Simulation summary

Q: What does GFN1-xTB (tight binding) give for PtZr₃S₈ [R-3m] (-3% biaxial strain in the (11-20) plane, other dimensions held)?
A: The m_h* (harmonic average over directions) is 0.984 m₀.

Task: estimate the r2SCAN result for β-TaNO [P21/c] (-3.6% uniaxial strain along [001]).
Answer: E(ε) − E(0) 18.60 meV/atom and stress along the uniaxial loading direction (positive for tension) -14.90 GPa

Task: estimate the PET-MAD-S 1.6 (machine-learned potential) result for AlIn₄P₅ [Cm].
Answer: heat of formation -0.44 eV per atom

Q: What does PBEsol give for GaNi₃ [Pm-3m] (remark: without LO-TO splitting)?
A: The maximum zone-center phonon frequency (no LO-TO splitting) is 269 cm⁻¹.